r2SCAN+rVV10 predicts that NiCo2Te6 (space group P-31m) has an unscreened plasma frequency of 4.38 eV, a square root of the mean-square Fermi velocity of 6.64 ×10⁵ m/s, an interconnect figure of merit ρλ of 18.1 ×10⁻¹⁶ Ω m², an ω$_p$,min of 3.32 eV, a plasma frequency along the direction where it is highest of 4.82 eV and a ρλ product along the best axis of 14.9 ×10⁻¹⁶ Ω m².

r2SCAN+rVV10 predicts that GaSnSe (space group R-3m) has an unscreened plasma frequency of 2.12 eV, a square root of the mean-square Fermi velocity of 4.85 ×10⁵ m/s, an interconnect figure of merit ρλ of 60.2 ×10⁻¹⁶ Ω m², an ω$_p$,min of 1.20 eV, a plasma frequency along the direction where it is highest of 2.45 eV and a ρλ product along the best axis of 48.4 ×10⁻¹⁶ Ω m².

r2SCAN gives rhombohedral Ca$_4$Zn$_3$Ga (space group R$\bar{3}$m, no. 166) an unscreened plasma frequency of 5.61 eV, a square root of the mean-square Fermi velocity of 6.93 ×10⁵ m/s, an interconnect figure of merit ρλ of 11.4 ×10⁻¹⁶ Ω m², an ω$_p$,min of 5.60 eV, a plasma frequency along the direction where it is highest of 5.61 eV and a ρλ product along the best axis of 11.4 ×10⁻¹⁶ Ω m².

r2SCAN predicts that monoclinic Hf$_2$Zr$_2$Ni$_2$In$_5$ (space group P2/m, no. 10) has an unscreened plasma frequency of 2.96 eV, a square root of the mean-square Fermi velocity of 3.92 ×10⁵ m/s, an interconnect figure of merit ρλ of 24.2 ×10⁻¹⁶ Ω m², an ω$_p$,min of 2.21 eV, a plasma frequency along the direction where it is highest of 3.96 eV and a ρλ product along the best axis of 14.8 ×10⁻¹⁶ Ω m².

r2SCAN gives orthorhombic CaNi$_2$Si$_3$ (space group Cmcm, no. 63) an unscreened plasma frequency of 2.30 eV, a square root of the mean-square Fermi velocity of 3.69 ×10⁵ m/s, an interconnect figure of merit ρλ of 37.1 ×10⁻¹⁶ Ω m², an ω$_p$,min of 1.89 eV, a plasma frequency along the direction where it is highest of 2.57 eV and a ρλ product along the best axis of 32.7 ×10⁻¹⁶ Ω m².

r2SCAN predicts that Sc4Sb2N (space group I4/mmm) has an unscreened plasma frequency of 3.07 eV, a square root of the mean-square Fermi velocity of 3.08 ×10⁵ m/s, an interconnect figure of merit ρλ of 17.6 ×10⁻¹⁶ Ω m², an ω$_p$,min of 2.52 eV, a plasma frequency along the direction where it is highest of 3.31 eV and a ρλ product along the best axis of 15.4 ×10⁻¹⁶ Ω m².

r2SCAN predicts that rhombohedral Au (space group R$\bar{3}$m, no. 166) has an unscreened plasma frequency of 9.14 eV, a square root of the mean-square Fermi velocity of 14.4 ×10⁵ m/s, an interconnect figure of merit ρλ of 8.52 ×10⁻¹⁶ Ω m², an ω$_p$,min of 9.09 eV, a plasma frequency along the direction where it is highest of 9.16 eV and a ρλ product along the best axis of 8.49 ×10⁻¹⁶ Ω m². Experimentally, Au (Fm-3m) has a plasma energy of 8.83 eV (optical constants).

r2SCAN predicts that orthorhombic HfTa$_3$Co$_2$ (space group Fmm2, no. 42) has an unscreened plasma frequency of 2.77 eV, a square root of the mean-square Fermi velocity of 2.33 ×10⁵ m/s, an interconnect figure of merit ρλ of 16.7 ×10⁻¹⁶ Ω m², an ω$_p$,min of 2.62 eV, a plasma frequency along the direction where it is highest of 2.97 eV and a ρλ product along the best axis of 14.8 ×10⁻¹⁶ Ω m².

r2SCAN predicts that CaInGa4 (space group P6/mmm) has an unscreened plasma frequency of 6.74 eV, a square root of the mean-square Fermi velocity of 9.93 ×10⁵ m/s, an interconnect figure of merit ρλ of 11.6 ×10⁻¹⁶ Ω m², an ω$_p$,min of 4.97 eV, a plasma frequency along the direction where it is highest of 7.46 eV and a ρλ product along the best axis of 9.70 ×10⁻¹⁶ Ω m².

r2SCAN gives tetragonal Mg$_2$Pt$_2$In (space group P4/mbm, no. 127) an unscreened plasma frequency of 5.65 eV, a square root of the mean-square Fermi velocity of 9.59 ×10⁵ m/s, an interconnect figure of merit ρλ of 15.9 ×10⁻¹⁶ Ω m², an ω$_p$,min of 4.41 eV, a plasma frequency along the direction where it is highest of 6.18 eV and a ρλ product along the best axis of 14.1 ×10⁻¹⁶ Ω m².

r2SCAN predicts that tetragonal TiFeCo$_2$Ir$_2$Ga$_2$ (space group P$\bar{4}$m2, no. 115) has an unscreened plasma frequency of 3.09 eV, a square root of the mean-square Fermi velocity of 5.17 ×10⁵ m/s, an interconnect figure of merit ρλ of 27.7 ×10⁻¹⁶ Ω m², an ω$_p$,min of 1.70 eV, a plasma frequency along the direction where it is highest of 3.59 eV and a ρλ product along the best axis of 20.7 ×10⁻¹⁶ Ω m².

r2SCAN gives trigonal Y$_2$Pd$_4$InSn (space group P$\bar{3}$m1, no. 164) an unscreened plasma frequency of 4.95 eV, a square root of the mean-square Fermi velocity of 5.76 ×10⁵ m/s, an interconnect figure of merit ρλ of 12.5 ×10⁻¹⁶ Ω m², an ω$_p$,min of 3.49 eV, a plasma frequency along the direction where it is highest of 5.53 eV and a ρλ product along the best axis of 10.4 ×10⁻¹⁶ Ω m².

r2SCAN gives hexagonal Zr$_3$Pd$_2$PtGa$_3$ (space group P$\bar{6}$, no. 174) an unscreened plasma frequency of 1.61 eV, a square root of the mean-square Fermi velocity of 2.04 ×10⁵ m/s, an interconnect figure of merit ρλ of 43.1 ×10⁻¹⁶ Ω m², an ω$_p$,min of 1.09 eV, a plasma frequency along the direction where it is highest of 2.33 eV and a ρλ product along the best axis of 23.5 ×10⁻¹⁶ Ω m².

r2SCAN predicts that Ca8Zn2In (space group Imm2) has an unscreened plasma frequency of 1.78 eV, a square root of the mean-square Fermi velocity of 2.55 ×10⁵ m/s, an interconnect figure of merit ρλ of 44.8 ×10⁻¹⁶ Ω m², an ω$_p$,min of 1.70 eV, a plasma frequency along the direction where it is highest of 1.86 eV and a ρλ product along the best axis of 41.6 ×10⁻¹⁶ Ω m².

r2SCAN predicts that orthorhombic BaAcMnS$_4$ (space group Cmcm, no. 63) has an unscreened plasma frequency of 1.58 eV, a square root of the mean-square Fermi velocity of 4.29 ×10⁵ m/s, an interconnect figure of merit ρλ of 91.1 ×10⁻¹⁶ Ω m², an ω$_p$,min of 0.88 eV, a plasma frequency along the direction where it is highest of 1.85 eV and a ρλ product along the best axis of 67.2 ×10⁻¹⁶ Ω m².

r2SCAN gives cubic MgRhIrGa (space group F$\bar{4}$3m, no. 216) an unscreened plasma frequency of 6.61 eV, a square root of the mean-square Fermi velocity of 9.74 ×10⁵ m/s and an interconnect figure of merit ρλ of 11.0 ×10⁻¹⁶ Ω m².

r2SCAN gives tetragonal ScVRu$_2$ (space group P4/mmm, no. 123) an unscreened plasma frequency of 4.80 eV, a square root of the mean-square Fermi velocity of 5.57 ×10⁵ m/s, an interconnect figure of merit ρλ of 13.1 ×10⁻¹⁶ Ω m², an ω$_p$,min of 4.59 eV, a plasma frequency along the direction where it is highest of 5.20 eV and a ρλ product along the best axis of 11.1 ×10⁻¹⁶ Ω m².

r2SCAN gives tetragonal Mg$_4$RhCu$_3$ (space group P4/mmm, no. 123) an unscreened plasma frequency of 6.33 eV, a square root of the mean-square Fermi velocity of 7.79 ×10⁵ m/s, an interconnect figure of merit ρλ of 10.0 ×10⁻¹⁶ Ω m², an ω$_p$,min of 5.88 eV, a plasma frequency along the direction where it is highest of 6.55 eV and a ρλ product along the best axis of 9.55 ×10⁻¹⁶ Ω m².

r2SCAN predicts that SrRh2InGe (space group P4/nmm) has an unscreened plasma frequency of 4.08 eV, a square root of the mean-square Fermi velocity of 5.82 ×10⁵ m/s, an interconnect figure of merit ρλ of 18.3 ×10⁻¹⁶ Ω m², an ω$_p$,min of 4.05 eV, a plasma frequency along the direction where it is highest of 4.14 eV and a ρλ product along the best axis of 17.3 ×10⁻¹⁶ Ω m².

r2SCAN predicts that orthorhombic CrPt$_3$Cu$_2$ (space group Cmmm, no. 65) has an unscreened plasma frequency of 2.92 eV, a square root of the mean-square Fermi velocity of 2.62 ×10⁵ m/s, an interconnect figure of merit ρλ of 18.7 ×10⁻¹⁶ Ω m², an ω$_p$,min of 2.11 eV, a plasma frequency along the direction where it is highest of 3.28 eV and a ρλ product along the best axis of 15.0 ×10⁻¹⁶ Ω m².

r2SCAN gives tetragonal Sr$_5$Pd$_3$ (space group I4/mcm, no. 140) an unscreened plasma frequency of 2.09 eV, a square root of the mean-square Fermi velocity of 3.47 ×10⁵ m/s, an interconnect figure of merit ρλ of 41.9 ×10⁻¹⁶ Ω m², an ω$_p$,min of 1.83 eV, a plasma frequency along the direction where it is highest of 2.53 eV and a ρλ product along the best axis of 27.8 ×10⁻¹⁶ Ω m².

r2SCAN predicts that Hf4RhAg (space group P4/mmm) has an unscreened plasma frequency of 3.79 eV, a square root of the mean-square Fermi velocity of 4.68 ×10⁵ m/s, an interconnect figure of merit ρλ of 16.5 ×10⁻¹⁶ Ω m², an ω$_p$,min of 2.36 eV, a plasma frequency along the direction where it is highest of 4.34 eV and a ρλ product along the best axis of 12.6 ×10⁻¹⁶ Ω m².

r2SCAN predicts that Ni2PdSb6 (space group P-31m) has an unscreened plasma frequency of 3.63 eV, a square root of the mean-square Fermi velocity of 5.56 ×10⁵ m/s, an interconnect figure of merit ρλ of 22.5 ×10⁻¹⁶ Ω m², an ω$_p$,min of 3.28 eV, a plasma frequency along the direction where it is highest of 4.25 eV and a ρλ product along the best axis of 17.9 ×10⁻¹⁶ Ω m².

r2SCAN gives orthorhombic LaNi$_2$Sn (space group Pmma, no. 51) an unscreened plasma frequency of 3.56 eV, a square root of the mean-square Fermi velocity of 3.54 ×10⁵ m/s, an interconnect figure of merit ρλ of 14.7 ×10⁻¹⁶ Ω m², an ω$_p$,min of 3.06 eV, a plasma frequency along the direction where it is highest of 4.17 eV and a ρλ product along the best axis of 10.6 ×10⁻¹⁶ Ω m².